{"formula": "trigonal W2Ru", "sg": "P-3m1, No. 164", "xc": "PET-OMat-S (machine-learned potential)", "remark": "without LO-TO splitting", "top optical phonon [cm⁻¹]": 180}